Relaxed structures from a DFT study of N on O's site in amorphous Ga-Zn oxide (Ga:Zn = 1:2)

They can include metastable forms and reference structures, such as a clean host or a free molecule. Learned potentials proposed many of the starting structures, and made any amorphous part.

A periodic cell (Ga24NO83Zn48, charge +1), relaxed in r2SCAN:
156
Lattice="12.6194 0 0 0 12.6194 0 0 0 12.6194" pbc="T T T"
Zn 2.055 1.977 0.049
O 3.019 0.106 0.164
Ga 10.001 0.587 0.25
O 8.542 12.129 0.163
O 3.14 3.524 0.268
Zn 11.815 10.391 0.278
O 1.763 8.662 0.418
O 6.753 9.443 0.445
Ga 2.449 10.628 0.357
Zn 3.517 7.441 0.467
Zn 7.659 7.705 0.918
Zn 4.803 0.5 0.993
O 11.852 3.871 0.973
Zn 8.418 10.415 0.991
O 9.476 8.616 1.07
Ga 5.195 9.764 1.399
Ga 5.97 3.636 1.498
O 2.252 6.247 1.495
O 0.905 1.53 1.567
O 11.809 7.209 1.6
O 10.329 1.447 1.829
Ga 3.076 4.621 1.773
O 4.891 5.091 1.924
Ga 1.065 7.636 1.865
O 5.313 2.008 2.05
Ga 11.954 2.327 1.978
O 4.458 8.233 2.136
O 11.893 9.982 2.112
Zn 2.1 0.279 2.227
Zn 11.448 5.315 2.218
O 2.164 10.967 2.15
O 5.246 11.451 2.198
Ga 10.75 8.597 2.448
O 7.468 3.82 2.547
O 7.379 6.988 2.71
O 8.117 10.394 2.91
O 2.766 3.604 3.241
Zn 5.399 6.478 3.2
Zn 6.891 11.921 3.172
Zn 0.577 10.759 3.267
O 8.103 0.678 3.36
Ga 8.023 5.347 3.416
O 9.842 5.391 3.404
Zn 4.162 2.322 3.601
O 3.266 0.584 3.728
Ga 9.871 1.227 3.689
Zn 8.037 8.571 3.706
O 11.781 2.509 3.794
O 0.005 5.158 3.834
N 1.372 7.929 3.815
Zn 7.367 2.358 3.85
Zn 3.418 8.332 3.911
Zn 4.061 11.436 3.859
Zn 1.007 3.474 3.995
O 10.062 8.791 4.125
O 10.737 12.287 4.141
Zn 9.453 10.921 4.229
Zn 10.683 4.021 4.494
O 0.7 9.116 4.471
O 6.733 5.407 4.795
O 9.178 2.593 4.859
Ga 0.752 6.422 4.941
O 4.403 6.949 4.89
O 6.557 8.8 4.859
O 3.458 9.995 4.915
O 5.715 2.234 4.992
O 1.036 11.673 4.966
O 5.837 11.822 5.032
Zn 2.095 0.73 5.328
O 1.52 2.542 5.612
Zn 11.409 8.901 5.569
Zn 11.873 12.261 5.656
Zn 6.199 7.114 5.754
Ga 1.875 10.069 5.826
Ga 6.655 10.321 5.821
O 8.459 10.737 5.905
Ga 5.398 0.717 6.038
Zn 6.065 3.954 5.977
O 1.921 5.575 6.068
O 12.148 7.244 6.171
O 11.055 4.039 6.428
O 3.638 0.695 6.619
Zn 2.542 3.842 6.643
Zn 3.348 6.812 6.562
O 11.189 10.549 6.629
Zn 12.483 2.755 6.677
Zn 9.261 3.199 6.794
O 12.061 0.937 6.991
O 2.107 8.434 6.986
Zn 11.226 5.811 7.141
O 4.425 3.661 7.186
O 7.549 4.047 7.256
O 7.174 7.168 7.428
Ga 9.458 10.591 7.44
O 1.69 10.912 7.529
O 6.207 9.989 7.561
O 6.078 0.668 7.796
Ga 0.648 7.82 8.043
Zn 2.916 12.268 8.071
O 1.117 3.265 8.24
Ga 7.833 5.61 8.171
O 9.669 5.759 8.346
O 4.139 6.493 8.278
Zn 12.478 10.895 8.274
Zn 10.856 0.662 8.42
Zn 7.901 0.775 8.422
Zn 4.245 2.098 8.37
O 9.325 12.109 8.427
O 9.511 2.143 8.482
Ga 7.199 8.709 8.483
O 12.607 6.182 8.553
O 9.016 9.174 8.572
Zn 5.011 4.841 8.672
O 12.078 9.059 8.7
Zn 2.844 9.607 8.668
Zn 5.712 11.48 8.702
Zn 1.116 1.653 9.312
Ga 0.727 4.7 9.346
O 2.976 1.04 9.436
O 3.898 11.071 9.39
O 12.459 12.503 9.441
O 6.656 5.462 9.677
O 1.871 8.287 9.681
Zn 10.521 8.562 9.739
Zn 3.072 6.797 9.842
O 4.742 3.28 10.01
Ga 10.383 5.396 10.017
O 6.204 8.436 10.018
O 6.775 11.165 10.235
O 7.519 1.638 10.317
Ga 9.172 2.506 10.259
O 11.809 4.26 10.282
O 2.159 5.153 10.31
O 9.13 4.242 10.746
Ga 5.983 6.829 10.811
O 10.16 6.98 10.837
Zn 3.741 12.489 10.889
Ga 5.926 2.349 11.06
Zn 0.852 8.981 11.132
O 0.678 1.72 11.28
Zn 3.587 4.39 11.273
Zn 5.815 9.897 11.257
Ga 0.153 12.522 11.266
Zn 7.302 12.504 11.399
O 10.304 1.792 11.495
O 4.259 6.548 11.472
O 11.597 9.12 11.517
Zn 7.629 4.849 11.625
O 1.194 10.982 11.633
O 5.418 0.694 11.715
Zn 11.807 3.097 11.813
O 7.122 6.535 12.209
O 6.457 3.522 12.351
Zn 10.774 7.632 12.474
O 4.161 10.03 12.459
O 11.497 12.196 12.517

A periodic cell (Ga24NO83Zn48, charge +1), relaxed in HSE06:
156
Lattice="12.6194 0 0 0 12.6194 0 0 0 12.6194" pbc="T T T"
Zn 2.039 1.975 0.057
O 3.025 0.112 0.162
O 8.543 12.13 0.162
Ga 9.996 0.589 0.251
O 3.115 3.531 0.266
Zn 11.844 10.405 0.272
O 1.77 8.663 0.429
Ga 2.458 10.648 0.357
Zn 3.515 7.433 0.473
O 6.748 9.44 0.454
Zn 7.656 7.7 0.915
Zn 4.814 0.495 0.991
O 11.841 3.864 0.983
Zn 8.416 10.414 0.99
O 9.476 8.612 1.071
Ga 5.186 9.767 1.394
Ga 5.963 3.64 1.497
O 2.249 6.241 1.493
O 0.887 1.512 1.562
O 11.816 7.217 1.606
O 10.335 1.434 1.833
Ga 3.07 4.617 1.773
O 4.882 5.085 1.927
Ga 1.071 7.63 1.871
O 5.298 2.019 2.041
Ga 11.951 2.324 1.985
O 4.457 8.24 2.129
O 11.877 9.999 2.109
O 2.158 10.978 2.141
Zn 2.101 0.286 2.23
Zn 11.456 5.319 2.228
O 5.246 11.444 2.2
Ga 10.756 8.604 2.437
O 7.458 3.827 2.542
O 7.383 6.982 2.708
O 8.122 10.391 2.91
O 2.763 3.602 3.235
Zn 5.401 6.461 3.212
Zn 6.892 11.901 3.189
O 8.079 0.687 3.321
Zn 0.587 10.74 3.261
Ga 8.025 5.345 3.412
O 9.837 5.37 3.404
Zn 4.159 2.319 3.599
O 3.263 0.585 3.732
Ga 9.838 1.208 3.675
Zn 8.04 8.567 3.697
Zn 7.359 2.36 3.837
O 11.803 2.522 3.79
O 0.016 5.174 3.833
N 1.366 7.94 3.817
Zn 3.425 8.33 3.909
Zn 4.065 11.441 3.862
Zn 1.01 3.488 4.007
O 10.069 8.786 4.112
O 10.709 12.291 4.149
Zn 9.461 10.894 4.238
Zn 10.678 3.999 4.491
O 0.712 9.102 4.46
O 9.174 2.572 4.849
O 6.733 5.402 4.787
Ga 0.755 6.432 4.94
O 4.415 6.959 4.896
O 6.581 8.799 4.871
O 3.446 9.998 4.906
O 5.718 2.227 4.997
O 1.029 11.667 4.964
O 5.843 11.813 5.043
Zn 2.097 0.731 5.331
O 1.519 2.544 5.622
Zn 11.401 8.889 5.57
Zn 11.866 12.257 5.645
Zn 6.219 7.113 5.752
Ga 1.871 10.071 5.82
Ga 6.666 10.315 5.829
O 8.462 10.737 5.912
Ga 5.402 0.711 6.04
Zn 6.067 3.946 5.98
O 1.928 5.581 6.055
O 12.144 7.239 6.162
O 11.051 4.035 6.423
O 3.646 0.686 6.616
Zn 2.533 3.85 6.648
Zn 3.343 6.82 6.561
O 11.182 10.542 6.626
Zn 12.48 2.743 6.683
Zn 9.266 3.195 6.791
O 12.035 0.932 6.984
O 2.092 8.439 6.983
Zn 11.227 5.807 7.139
O 4.422 3.658 7.191
O 7.557 4.053 7.246
O 7.185 7.161 7.434
Ga 9.459 10.592 7.444
O 1.696 10.913 7.52
O 6.221 9.977 7.563
O 6.081 0.657 7.793
Ga 0.648 7.827 8.051
Zn 2.927 12.267 8.07
Ga 7.839 5.605 8.172
O 1.1 3.272 8.252
O 4.138 6.494 8.277
Zn 12.486 10.897 8.264
Zn 10.849 0.657 8.423
Zn 7.902 0.777 8.428
Zn 4.259 2.095 8.373
O 9.67 5.754 8.351
O 9.32 12.104 8.427
O 9.502 2.141 8.49
O 12.617 6.184 8.54
Ga 7.21 8.7 8.482
O 9.018 9.179 8.573
Zn 5.006 4.841 8.671
O 12.08 9.063 8.695
Zn 2.834 9.612 8.661
Zn 5.718 11.46 8.706
Zn 1.128 1.667 9.33
O 2.981 1.042 9.432
Ga 0.72 4.71 9.35
O 3.897 11.074 9.381
O 12.461 12.505 9.438
O 6.656 5.459 9.67
O 1.872 8.291 9.681
Zn 10.529 8.574 9.747
Zn 3.074 6.798 9.841
O 4.743 3.28 10.019
Ga 10.376 5.404 10.021
O 6.221 8.428 10.017
O 6.77 11.174 10.247
O 7.516 1.649 10.321
Ga 9.166 2.512 10.261
O 11.81 4.288 10.298
O 2.159 5.155 10.3
O 9.128 4.245 10.742
Ga 5.988 6.822 10.803
O 10.171 6.985 10.836
Zn 3.753 12.496 10.886
Ga 5.927 2.356 11.066
Zn 0.872 8.97 11.157
O 0.668 1.719 11.282
Zn 3.575 4.391 11.275
Zn 5.843 9.882 11.264
Ga 0.142 12.527 11.258
Zn 7.306 12.516 11.399
O 10.286 1.808 11.508
O 4.267 6.555 11.467
O 11.614 9.118 11.523
Zn 7.632 4.847 11.635
O 5.422 0.705 11.717
O 1.179 10.989 11.658
Zn 11.791 3.11 11.817
O 7.133 6.54 12.193
O 6.455 3.525 12.355
Zn 10.778 7.645 12.473
O 4.163 10.052 12.457
O 11.472 12.194 12.483

A periodic cell (Ga24NO83Zn48, net moment 1 μB), relaxed in r2SCAN:
156
Lattice="12.6194 0 0 0 12.6194 0 0 0 12.6194" pbc="T T T"
O 3.097 0.012 0.055
O 8.458 12.174 0.231
Ga 9.948 0.594 0.309
Zn 2.011 1.687 0.304
O 3.106 3.282 0.265
Zn 11.865 10.34 0.286
Zn 3.491 7.516 0.394
O 1.7 8.54 0.36
O 6.739 9.444 0.445
Ga 2.501 10.823 0.361
Zn 7.642 7.709 0.918
Zn 4.782 0.505 0.997
Zn 8.406 10.418 0.994
O 11.969 3.744 1.063
O 9.446 8.601 1.069
O 2.24 6.05 1.167
Ga 5.172 9.747 1.391
Ga 5.998 3.633 1.452
O 11.727 7.072 1.508
Ga 1.016 7.342 1.631
Ga 3.094 4.522 1.668
O 0.848 1.173 1.752
O 10.313 1.436 1.897
O 4.883 5.051 1.888
O 5.34 2.012 2.024
Ga 12 2.195 2.074
O 4.46 8.199 2.116
O 11.906 9.824 2.083
Zn 11.421 5.209 2.215
O 2.213 10.902 2.181
O 5.239 11.438 2.176
Ga 10.726 8.495 2.442
O 7.482 3.836 2.511
O 7.359 6.985 2.709
O 8.131 10.401 2.918
Zn 1.597 12.61 3.021
Zn 5.363 6.506 3.123
Zn 0.936 9.808 3.064
O 2.76 3.615 3.205
Zn 6.877 11.888 3.169
O 8.003 0.712 3.337
Ga 8.022 5.351 3.411
O 9.837 5.357 3.403
Zn 4.163 2.324 3.541
N 1.513 7.731 3.466
Ga 9.752 1.179 3.717
Zn 8.033 8.568 3.701
O 3.332 0.623 3.813
Zn 7.327 2.407 3.835
O 12.6 5.221 3.837
Zn 4.069 11.462 3.842
O 11.897 2.535 3.862
Zn 3.39 8.332 3.89
Zn 1.014 3.568 4.004
O 10.037 8.745 4.123
O 10.664 12.307 4.195
Zn 9.498 10.845 4.252
Zn 10.709 3.994 4.502
O 6.767 5.399 4.806
Ga 0.73 6.581 4.843
O 9.171 2.595 4.853
O 4.43 6.976 4.862
O 6.562 8.82 4.856
O 0.421 9.54 4.851
O 3.375 10.022 4.86
O 1.198 12.06 4.937
O 5.718 2.27 5.001
O 5.813 11.817 5.032
Zn 2.249 0.985 5.48
Zn 11.97 12.304 5.566
O 1.607 2.77 5.686
Zn 6.224 7.113 5.721
Zn 11.369 8.994 5.655
Ga 1.813 10.282 5.799
Ga 6.66 10.336 5.827
O 8.452 10.774 5.923
Ga 5.466 0.739 6.041
Zn 6.116 3.967 5.993
O 1.933 5.795 6.001
O 12.134 7.277 6.145
O 11.081 4.042 6.429
Zn 2.714 4.141 6.408
Zn 3.381 6.998 6.562
O 11.147 10.68 6.681
O 3.743 0.851 6.768
Zn 12.552 2.8 6.75
Zn 9.305 3.215 6.805
O 12.095 0.969 6.959
O 2.149 8.534 7.028
Zn 11.262 5.829 7.104
O 4.448 3.794 7.162
O 7.585 4.031 7.276
O 7.2 7.151 7.405
Ga 9.442 10.658 7.47
O 1.657 11.023 7.52
O 6.196 9.954 7.553
O 6.239 0.555 7.713
Ga 0.68 7.84 8.019
Zn 2.891 12.328 8.104
Ga 7.865 5.606 8.171
Zn 4.023 2.25 8.313
O 9.705 5.741 8.326
O 4.143 6.572 8.271
Zn 12.449 10.918 8.265
Zn 10.889 0.663 8.359
Zn 7.969 0.811 8.414
O 1.013 3.216 8.392
O 9.572 2.166 8.498
O 0.016 6.191 8.535
Ga 7.228 8.695 8.455
O 9.026 9.195 8.547
O 9.359 12.125 8.533
O 12.07 9.062 8.63
Zn 2.841 9.629 8.626
Zn 5.01 4.933 8.692
Zn 5.745 11.479 8.67
O 3.901 11.098 9.345
Zn 1.036 1.623 9.438
Ga 0.713 4.725 9.385
O 2.929 1.095 9.475
O 12.449 12.509 9.485
O 6.675 5.486 9.675
O 1.864 8.309 9.677
Zn 10.539 8.59 9.714
O 4.732 3.281 9.95
Zn 3.108 6.843 9.879
Ga 10.389 5.425 10.018
O 6.311 8.459 10.027
O 7.541 1.653 10.296
Ga 9.203 2.502 10.275
O 2.225 5.147 10.259
O 6.713 11.198 10.268
O 11.847 4.383 10.443
O 9.14 4.248 10.715
Ga 6.016 6.867 10.823
O 10.06 7.014 10.791
Zn 3.824 12.527 10.818
Ga 5.944 2.373 11.003
Zn 3.343 4.009 11.187
Zn 0.875 8.935 11.177
Zn 5.786 9.886 11.255
Ga 0.053 12.492 11.323
O 0.644 1.658 11.436
O 4.298 6.755 11.435
Zn 7.287 12.53 11.408
O 11.589 9.095 11.473
O 10.281 1.825 11.575
Zn 7.645 4.86 11.592
O 5.428 0.752 11.707
O 1.087 10.965 11.766
Zn 11.828 3.085 11.873
O 7.127 6.514 12.231
O 6.474 3.528 12.307
Zn 10.711 7.642 12.427
O 4.116 9.971 12.462
O 11.342 12.109 12.496

A periodic cell (Ga24NO83Zn48, net moment 1 μB), relaxed in HSE06:
156
Lattice="12.6194 0 0 0 12.6194 0 0 0 12.6194" pbc="T T T"
O 3.099 0.037 0.047
O 8.47 12.167 0.218
Ga 9.949 0.594 0.304
Zn 1.997 1.7 0.303
O 3.088 3.298 0.269
Zn 11.88 10.353 0.274
Zn 3.483 7.5 0.407
O 1.695 8.524 0.367
Ga 2.511 10.861 0.358
O 6.73 9.442 0.453
Zn 7.634 7.705 0.916
Zn 4.793 0.504 0.992
Zn 8.399 10.415 0.992
O 11.944 3.742 1.067
O 9.442 8.597 1.069
O 2.236 6.048 1.191
Ga 5.159 9.753 1.384
Ga 5.99 3.638 1.453
O 11.726 7.076 1.516
Ga 1.01 7.339 1.635
Ga 3.089 4.521 1.679
O 0.843 1.193 1.758
O 10.316 1.424 1.895
O 4.877 5.05 1.892
O 5.326 2.024 2.016
Ga 11.989 2.2 2.075
O 4.462 8.208 2.113
O 11.897 9.828 2.068
Zn 11.418 5.213 2.226
O 2.207 10.924 2.169
O 5.239 11.436 2.177
Ga 10.727 8.5 2.43
O 7.47 3.84 2.508
O 7.362 6.979 2.709
O 8.134 10.398 2.916
Zn 1.605 0.011 3.017
Zn 5.362 6.506 3.13
Zn 0.916 9.853 3.051
O 2.763 3.619 3.215
Zn 6.879 11.873 3.183
O 7.992 0.713 3.301
Ga 8.018 5.347 3.409
O 9.827 5.334 3.405
Zn 4.162 2.321 3.54
N 1.521 7.714 3.472
Ga 9.733 1.165 3.703
Zn 8.04 8.566 3.694
O 3.331 0.625 3.825
Zn 7.326 2.401 3.822
O 12.604 5.227 3.836
Zn 4.075 11.469 3.845
O 11.902 2.544 3.855
Zn 3.402 8.34 3.895
Zn 1.013 3.574 4.013
O 10.046 8.745 4.109
O 10.649 12.307 4.191
Zn 9.502 10.832 4.255
Zn 10.698 3.974 4.505
O 9.165 2.572 4.848
O 6.772 5.392 4.804
O 0.446 9.507 4.835
Ga 0.729 6.574 4.853
O 4.444 6.989 4.87
O 6.59 8.817 4.869
O 3.367 10.033 4.855
O 1.185 12.059 4.927
O 5.729 2.258 5.006
O 5.822 11.809 5.04
Zn 2.246 0.979 5.486
Zn 11.388 8.986 5.642
Zn 11.958 12.314 5.558
O 1.602 2.765 5.696
Zn 6.245 7.109 5.719
Ga 1.805 10.286 5.784
Ga 6.673 10.33 5.833
O 8.457 10.776 5.925
Ga 5.47 0.731 6.042
Zn 6.123 3.956 5.994
O 1.948 5.792 5.986
O 12.13 7.266 6.14
O 11.072 4.043 6.429
Zn 2.719 4.137 6.394
Zn 3.377 7 6.567
O 11.148 10.672 6.674
O 3.751 0.842 6.764
Zn 12.546 2.795 6.762
Zn 9.307 3.209 6.806
O 12.069 0.97 6.957
O 2.143 8.53 7.034
Zn 11.26 5.827 7.112
O 4.449 3.786 7.162
O 7.59 4.035 7.275
O 7.21 7.143 7.413
Ga 9.449 10.655 7.465
O 1.665 11.022 7.503
O 6.213 9.943 7.551
O 6.242 0.541 7.709
Ga 0.685 7.844 8.032
Zn 2.907 12.319 8.101
Ga 7.868 5.601 8.176
Zn 12.458 10.918 8.248
Zn 4.037 2.239 8.312
O 9.703 5.734 8.339
O 4.141 6.563 8.276
Zn 10.882 0.659 8.369
Zn 7.968 0.806 8.421
O 0.977 3.219 8.414
O 9.561 2.161 8.507
O 0.029 6.191 8.526
Ga 7.242 8.687 8.453
O 9.03 9.199 8.543
O 9.356 12.117 8.525
O 12.076 9.064 8.629
Zn 2.836 9.628 8.618
Zn 5.008 4.926 8.69
Zn 5.753 11.458 8.671
O 3.903 11.098 9.336
Zn 1.041 1.627 9.449
Ga 0.704 4.733 9.396
O 2.928 1.092 9.465
O 12.449 12.507 9.483
O 6.672 5.482 9.672
O 1.868 8.312 9.681
Zn 10.546 8.597 9.717
Zn 3.106 6.838 9.883
O 4.731 3.273 9.958
Ga 10.379 5.429 10.031
O 6.328 8.452 10.023
O 7.537 1.662 10.301
Ga 9.196 2.506 10.277
O 2.219 5.144 10.264
O 6.706 11.202 10.278
O 11.844 4.41 10.461
O 9.138 4.247 10.721
Ga 6.02 6.865 10.814
O 10.071 7.019 10.792
Zn 3.831 12.535 10.812
Ga 5.944 2.376 11.01
Zn 3.343 4.012 11.19
Zn 0.89 8.932 11.193
Zn 5.808 9.871 11.259
Ga 0.05 12.495 11.315
O 0.633 1.658 11.436
O 4.306 6.776 11.434
Zn 7.292 12.537 11.405
O 11.601 9.095 11.476
O 10.268 1.831 11.578
Zn 7.641 4.857 11.601
O 5.435 0.756 11.707
O 1.089 10.977 11.777
Zn 11.813 3.095 11.874
O 7.139 6.522 12.213
O 6.464 3.532 12.31
Zn 10.712 7.656 12.426
O 4.115 10.004 12.463
O 11.339 12.114 12.479

A periodic cell (Ga24NO83Zn48, charge -1), relaxed in r2SCAN:
156
Lattice="12.6194 0 0 0 12.6194 0 0 0 12.6194" pbc="T T T"
O 3.095 12.591 0.074
O 3.13 3.251 0.24
O 8.45 12.175 0.248
Ga 9.948 0.589 0.329
Zn 2.02 1.657 0.305
Zn 3.485 7.509 0.347
O 1.716 8.542 0.349
Zn 11.876 10.33 0.313
O 6.748 9.441 0.447
Ga 2.47 10.766 0.406
Zn 7.66 7.705 0.912
Zn 4.77 0.492 1.011
O 2.23 5.995 1.017
Zn 8.418 10.413 1.014
O 11.967 3.736 1.078
O 9.447 8.591 1.08
Ga 6.013 3.642 1.434
Ga 5.175 9.732 1.39
O 11.747 7.081 1.501
Ga 3.098 4.521 1.626
Ga 1.088 7.306 1.657
O 0.862 1.172 1.764
O 10.327 1.414 1.925
O 4.887 5.049 1.872
O 5.369 2.015 2
Ga 12.011 2.188 2.092
O 4.459 8.177 2.086
O 11.849 9.888 2.12
Zn 11.438 5.229 2.212
O 2.161 10.868 2.218
O 5.239 11.419 2.181
O 7.488 3.84 2.505
Ga 10.746 8.495 2.453
O 7.349 6.979 2.706
O 8.129 10.394 2.936
Zn 1.607 12.59 3.03
Zn 5.347 6.541 3.081
O 2.768 3.63 3.179
Zn 0.875 9.696 3.158
Zn 6.869 11.875 3.187
O 8.006 0.696 3.356
Ga 8.024 5.353 3.413
O 9.838 5.354 3.391
N 1.45 7.787 3.427
Zn 4.189 2.348 3.508
Ga 9.762 1.149 3.748
Zn 8.041 8.554 3.706
O 3.394 0.638 3.766
Zn 7.346 2.405 3.82
Zn 4.034 11.439 3.835
O 11.924 2.539 3.875
O 12.579 5.224 3.856
Zn 3.316 8.293 3.858
Zn 1.026 3.598 3.998
O 10.03 8.719 4.138
O 10.659 12.279 4.232
Zn 9.498 10.817 4.286
Zn 10.725 3.999 4.49
O 9.182 2.591 4.849
O 6.809 5.387 4.832
Ga 0.753 6.636 4.771
O 4.441 6.977 4.837
O 6.574 8.809 4.866
O 3.353 10.002 4.864
O 5.739 2.272 4.997
O 0.239 9.918 4.972
O 5.797 11.804 5.038
O 1.306 12.183 4.964
Zn 2.334 1.088 5.443
Zn 12.043 12.148 5.539
O 1.636 2.837 5.693
Zn 6.223 7.096 5.713
Zn 11.352 9.012 5.699
Ga 1.802 10.346 5.8
Ga 6.643 10.325 5.837
Ga 5.479 0.739 6.033
Zn 6.144 3.957 6.001
O 1.935 5.851 5.973
O 8.427 10.779 5.956
O 12.169 7.308 6.15
O 11.092 4.03 6.42
Zn 2.762 4.224 6.352
Zn 3.385 7.056 6.533
Zn 12.549 2.732 6.712
O 3.769 0.885 6.783
Zn 9.326 3.205 6.8
O 11.071 10.673 6.791
O 12.039 0.916 6.891
O 2.133 8.561 7.015
O 4.459 3.814 7.149
Zn 11.296 5.817 7.069
O 7.608 4.017 7.293
O 7.206 7.141 7.402
Ga 9.378 10.667 7.534
O 1.655 11.047 7.549
O 6.175 9.94 7.563
O 6.256 0.538 7.701
Ga 0.663 7.828 7.966
Zn 2.891 12.357 8.101
Ga 7.892 5.603 8.168
O 4.178 6.604 8.229
Zn 10.87 0.623 8.31
Zn 4.013 2.278 8.317
O 9.733 5.755 8.316
Zn 12.433 10.899 8.274
Zn 7.962 0.837 8.424
O 0.917 3.159 8.399
O 9.583 2.162 8.5
O 0.022 6.173 8.521
Ga 7.199 8.674 8.465
O 8.987 9.189 8.6
Zn 2.811 9.65 8.629
O 9.319 12.131 8.606
Zn 5.017 4.955 8.678
O 12.084 9.035 8.665
Zn 5.741 11.479 8.675
O 3.895 11.114 9.345
Ga 0.71 4.697 9.358
O 2.926 1.113 9.487
Zn 1.016 1.593 9.453
O 12.434 12.501 9.489
O 6.691 5.491 9.668
O 1.877 8.302 9.674
Zn 10.534 8.59 9.731
Zn 3.118 6.842 9.829
O 4.753 3.291 9.935
Ga 10.416 5.435 10.011
O 6.281 8.451 10.038
O 2.29 5.096 10.119
O 7.546 1.654 10.307
Ga 9.216 2.493 10.277
O 6.698 11.198 10.28
O 11.878 4.419 10.487
O 9.157 4.249 10.682
Ga 6.013 6.852 10.826
O 10.058 7.008 10.808
Zn 3.806 12.517 10.834
Ga 5.942 2.374 11.004
Zn 3.345 4.023 11.182
Zn 0.871 8.923 11.168
Zn 5.773 9.886 11.264
Ga 0.041 12.473 11.328
O 4.289 6.697 11.405
Zn 7.283 12.528 11.418
O 0.635 1.64 11.454
O 11.589 9.095 11.485
O 10.271 1.842 11.609
Zn 7.669 4.866 11.569
O 5.419 0.758 11.711
O 1.079 10.955 11.778
Zn 11.837 3.084 11.886
O 7.118 6.501 12.239
O 6.496 3.536 12.292
Zn 10.738 7.629 12.442
O 4.112 9.953 12.467
O 11.318 12.091 12.484

A periodic cell (Ga24NO83Zn48, charge -1), relaxed in HSE06:
156
Lattice="12.6194 0 0 0 12.6194 0 0 0 12.6194" pbc="T T T"
O 3.097 12.615 0.068
O 3.115 3.259 0.245
O 8.461 12.168 0.236
Ga 9.95 0.587 0.325
Zn 2.004 1.666 0.309
O 1.713 8.518 0.349
Zn 11.896 10.342 0.307
Zn 3.475 7.49 0.354
Ga 2.482 10.804 0.404
O 6.74 9.438 0.454
Zn 7.654 7.7 0.91
Zn 4.783 0.488 1.004
O 2.226 5.985 1.035
Zn 8.413 10.409 1.011
O 11.947 3.731 1.082
O 9.444 8.585 1.081
Ga 6.005 3.645 1.436
Ga 5.163 9.737 1.382
O 11.744 7.08 1.504
Ga 3.094 4.514 1.636
Ga 1.083 7.298 1.658
O 0.857 1.183 1.774
O 10.33 1.403 1.922
O 4.881 5.046 1.876
O 5.355 2.024 1.993
Ga 12.003 2.189 2.094
O 4.458 8.183 2.078
O 11.848 9.883 2.108
Zn 11.434 5.23 2.219
O 2.154 10.88 2.207
O 5.239 11.415 2.182
Ga 10.75 8.496 2.442
O 7.475 3.843 2.504
O 7.351 6.974 2.706
O 8.136 10.393 2.933
Zn 1.604 12.594 3.033
Zn 5.342 6.55 3.077
Zn 0.874 9.694 3.147
O 2.771 3.631 3.189
Zn 6.873 11.861 3.2
O 7.997 0.698 3.321
Ga 8.019 5.348 3.411
O 9.827 5.333 3.39
N 1.447 7.787 3.421
Zn 4.185 2.339 3.504
Ga 9.743 1.139 3.733
Zn 8.052 8.552 3.697
O 3.389 0.637 3.782
Zn 7.344 2.4 3.811
Zn 4.04 11.443 3.837
O 11.928 2.551 3.867
O 12.582 5.233 3.853
Zn 3.312 8.295 3.857
Zn 1.024 3.608 4.009
O 10.041 8.718 4.125
O 10.645 12.284 4.23
Zn 9.507 10.806 4.286
Zn 10.715 3.984 4.492
O 9.175 2.57 4.845
O 6.818 5.38 4.835
Ga 0.755 6.64 4.767
O 4.454 6.995 4.838
O 6.606 8.807 4.877
O 3.337 10.012 4.856
O 5.749 2.26 5.002
O 0.245 9.918 4.962
O 5.808 11.795 5.044
O 1.291 12.193 4.967
Zn 2.332 1.087 5.453
Zn 12.027 12.174 5.54
O 1.631 2.837 5.706
Zn 6.244 7.094 5.705
Zn 11.368 9.008 5.693
Ga 6.66 10.321 5.841
Ga 1.794 10.364 5.789
O 1.952 5.854 5.947
Ga 5.485 0.73 6.034
Zn 6.151 3.946 6.003
O 8.436 10.782 5.957
O 12.172 7.302 6.145
Zn 2.765 4.227 6.339
O 11.081 4.036 6.418
Zn 3.382 7.062 6.534
Zn 12.543 2.738 6.726
O 3.779 0.878 6.781
Zn 9.327 3.2 6.801
O 11.075 10.674 6.788
O 12.02 0.926 6.9
O 2.129 8.558 7.018
O 4.459 3.809 7.148
Zn 11.295 5.819 7.076
O 7.612 4.019 7.293
O 7.213 7.133 7.41
Ga 9.387 10.667 7.529
O 1.663 11.048 7.54
O 6.193 9.93 7.56
O 6.261 0.521 7.696
Ga 0.666 7.83 7.966
Zn 2.908 12.349 8.1
Ga 7.895 5.599 8.17
O 4.167 6.59 8.231
Zn 10.865 0.623 8.328
Zn 4.022 2.271 8.316
O 9.73 5.75 8.328
Zn 12.443 10.896 8.264
Zn 7.961 0.833 8.431
O 0.881 3.165 8.427
O 9.572 2.159 8.509
O 0.038 6.171 8.508
Ga 7.215 8.668 8.461
O 8.993 9.193 8.592
Zn 2.804 9.648 8.622
O 9.316 12.125 8.599
Zn 5.017 4.949 8.675
O 12.087 9.034 8.656
Zn 5.749 11.457 8.676
O 3.899 11.114 9.338
Ga 0.699 4.706 9.374
O 2.924 1.111 9.479
Zn 1.02 1.595 9.466
O 12.434 12.497 9.491
O 6.689 5.488 9.664
O 1.878 8.304 9.674
Zn 10.542 8.597 9.733
Zn 3.109 6.834 9.832
O 4.752 3.282 9.944
Ga 10.402 5.439 10.023
O 6.3 8.445 10.033
O 2.274 5.094 10.14
O 7.543 1.663 10.311
Ga 9.21 2.497 10.281
O 6.694 11.201 10.289
O 11.87 4.443 10.502
O 9.153 4.248 10.692
Ga 6.016 6.851 10.816
O 10.068 7.015 10.808
Zn 3.813 12.522 10.828
Ga 5.942 2.374 11.01
Zn 3.344 4.019 11.184
Zn 0.887 8.915 11.183
Zn 5.797 9.871 11.268
Ga 0.037 12.474 11.324
O 4.298 6.719 11.399
Zn 7.29 12.534 11.414
O 0.623 1.638 11.457
O 11.601 9.098 11.486
O 10.259 1.845 11.61
Zn 7.659 4.861 11.575
O 5.426 0.759 11.709
O 1.082 10.966 11.791
Zn 11.823 3.093 11.888
O 7.128 6.509 12.22
O 6.485 3.537 12.297
Zn 10.741 7.644 12.441
O 4.112 9.987 12.467
O 11.315 12.094 12.472
